* 4H-silicon carbide in P6_3mc, Ga-P pair (Ga_Si–P_C), 4H polytype, charge 0, on the C site with 4 Si at 1.89 Å and the Si site with 4 C at 1.89 to 1.90 Å: DFT-r2SCAN (remark: such values missed their lab check) C 1s binding-energy shift from the defect-free crystal in the initial-state approximation (average of 2 atoms 2.4 Å from the defect center) -0.42 eV, initial-state C 1s BE shift vs. pristine bulk (one atom, 2.5 Å from defect center) -0.38 eV, Si 2p BE(defective) − BE(pristine), initial state only, 2-atom mean for the lower-valued of 2 kinds of site at 2.7 Å from the defect centre 0.00 eV, Si 2p BE shift vs. defect-free bulk in the initial-state approximation (single atom 2.7 Å from the defect centre, higher-valued of 2 environments at this distance) 0.06 eV, Si 2p binding-energy shift from the defect-free crystal in the initial-state approximation (average of 2 atoms 3.2 Å from the defect center) -0.11 eV, Si 2p binding-energy shift from the defect-free crystal in the initial-state approximation (average of 2 atoms 3.6 Å from the defect center) -0.17 eV
* cubic carbon in Fd-3m, Al-S pair (Al_C–S_C), charge +1: DFT-r2SCAN (remark: such values missed their lab check; one k-point can split like atoms by about 0.3 eV) C 1s binding-energy shift from the defect-free crystal in the initial-state approximation (average of 3 atoms 2.0 Å from the defect center) -1.25 eV, C 1s binding-energy shift from the defect-free crystal in the initial-state approximation (average of 3 atoms 2.3 Å from the defect center) 1.70 eV, C 1s binding-energy shift from the defect-free crystal in the initial-state approximation (average of 3 atoms 2.8 Å from the defect center) 1.06 eV, C 1s binding-energy shift from the defect-free crystal in the initial-state approximation (average of 3 atoms 3.0 Å from the defect center) 1.02 eV, C 1s binding-energy shift from the defect-free crystal in the initial-state approximation (average of 3 atoms 3.4 Å from the defect center) 0.97 eV, initial-state C 1s BE shift vs. pristine bulk (one atom, 3.5 Å from defect center) 1.06 eV